Simulation summary

We ran DFT-PBEsol on Mg₆YAg₄ [P-6m2] and found that its N(E) within ~0.4 eV of EF is 0.434 states/eV per atom.
When Pb substituting for Ta in D022 TaPd3 [I4/mmm] (1 in 9) is calculated with DFT-r2SCAN, the N(E) within ~0.4 eV of EF is 0.378 states/eV per atom.
When a neutral Ni vacancy (next to 8 Ni and 2 Si) in YNi11Si [C2/m] (26-atom cell) is calculated with r2SCAN+rVV10, the N(E) within ~0.4 eV of EF is 0.967 states/eV per atom, the spin polarization P close to the Fermi level is -54.99 %, the cell spin magnetic moment is 10.22 Bohr magnetons and the largest local spin magnetic moment μ_spin is 0.689 Bohr magnetons.
We ran DFT-HSE06 on Ag_Pt in PtAu₂Zn [I-4m2] (1 in 8) and found that its N(E) within ~0.4 eV of EF is 0.207 states/eV per atom.
When Ni₁₁SbGe₄S₁₆ [I-4m2] is calculated with DFT-r2SCAN, the N(E) within ~0.4 eV of EF is 0.726 states/eV per atom.
We ran r2SCAN+rVV10+SOC on Ba_La (next to 4 Ga and 10 La) in La₈FeGa₂ [P-1] (1 in 24) and found that its N(E) within ~0.4 eV of EF is 0.902 states/eV per atom.
We ran DFT-PBEsol on Sc_Pt in Pt₂B [P6₃/mmc] (1 in 16) and found that its N(E) within ~0.4 eV of EF is 0.401 states/eV per atom.
We ran MS-PBEl on V_Rh (q = 0) (site 1 of 2) in IrRh₄Al₅ [P4/mmm] (40-atom cell) and found that its N(E) within ~0.4 eV of EF is 0.262 states/eV per atom.
When WPO₄F [C2/c] is calculated with rMS-RPBEl, the N(E) within ~0.4 eV of EF is 0.679 states/eV per atom.
When Sr₈Ca₂B₆PN₁₁ [P4mm] is calculated with BEEF-vdW, the N(E) within ~0.4 eV of EF is 0.292 states/eV per atom.
When Vac_Mo (q = 0) (site 2 of 2) in VMo₂TaS₈ [Pmm2] (24-atom cell) is calculated with DFT (LDA) (remark: doubtful: the cell, or its vacuum, may be too small for this result), the N(E) within ~0.4 eV of EF is 0.414 states/eV per atom.
We ran rSCAN on Al_Ga (5-fold site) in Ca₂Ir₄ZnGa₃ [P-4m2] (16.7% Al) and found that its N(E) within ~0.4 eV of EF is 0.345 states/eV per atom.
When Pd_Rh in Sr₂Rh₂Ga₃ [C2/m] (1 in 8) is calculated with DFT-HSE06 (remark: doubtful: the cells may differ in a second way, such as a distortion that only some of them made, so their differences needn't come from the stated change), the N(E) within ~0.4 eV of EF is 0.321 states/eV per atom.
When vanadium at the Nb position in NbRu₂Ni [P4/mmm] (1 in 8) is calculated with DFT-PBEsol, the N(E) within ~0.4 eV of EF is 0.831 states/eV per atom.
When O substituting for N (site 2 of 2) in Ti8Al2C3N3 [P-3m1] (11.1% O) is calculated with DFT-r2SCAN, the N(E) within ~0.4 eV of EF is 0.327 states/eV per atom.
When Mg₃Zr [P6₃/mmc] is calculated with DFT-r2SCAN, the N(E) within ~0.4 eV of EF is 0.595 states/eV per atom.
We ran r2SCAN+D3(BJ)-ATM+SOC on VMo [Pmmn] and found that its N(E) within ~0.4 eV of EF is 0.830 states/eV per atom.
When Au substituting for Cu (6-fold site) in Ni4Cu3In3 [P-3m1] (1 in 9) is calculated with DFT-PBEsol, the N(E) within ~0.4 eV of EF is 0.568 states/eV per atom.
We ran WC on ordered Sn₀.₆Ge₀.₄ [Cm] and found that its N(E) within ~0.4 eV of EF is 0.446 states/eV per atom.
When Se substituting for F (2-fold site) in PdAgF4 [C2/c] (1 in 16) is calculated with OFR2, the N(E) within ~0.4 eV of EF is 0.294 states/eV per atom.
We ran DFT-PBEsol on Hf₂Zr₂GaSi [C2] and found that its N(E) within ~0.4 eV of EF is 0.805 states/eV per atom, its G_Hill is 79.99 GPa, its Young's modulus (Voigt–Reuss–Hill average) is 199.2 GPa, its highest Γ-point phonon frequency of the simulation cell is 319.7 cm^-1, its mixing enthalpy with respect to I422 Zr₄GaSi and I422 Hf₄GaSi is 3.497 meV per atom and its ν (Hill average) is 0.245.
When Sb_Si (site 1 of 2) in Ti₂Si₃ [Fmmm] (1 in 18) is calculated with DFT-r2SCAN, the N(E) within ~0.4 eV of EF is 0.372 states/eV per atom.
When V_Pd (q = 0) (next to 1 Al, 2 In and 9 Pd) in Pd₈InAl₂ [P-1] (33-atom cell) is calculated with rev-vdW-DF2, the N(E) within ~0.4 eV of EF is 0.420 states/eV per atom.
We ran DFT-r2SCAN on N_O in Ca₆Mg₂O [Fm-3m] (1 in 4) and found that its N(E) within ~0.4 eV of EF is 0.745 states/eV per atom.